SiH₂Cl adsorbed on the Si-terminated NiSi₂(111) surface by rev-vdW-DF2 => shortest adsorbate-surface Si-Si bond length 2.34 Å, silicon–hydrogen bond length in the adsorbate 1.49 Å, silicon–chlorine bond length in the adsorbate 2.08 Å